| compound | symmetry | system | theory | lattice strain Δd/d0 of the (001) planes [%] |
|---|---|---|---|---|
| Fe₆CoPt | P4/mmm | +1% biaxial strain parallel to (001) | GGA-PBEsol | -1.329 |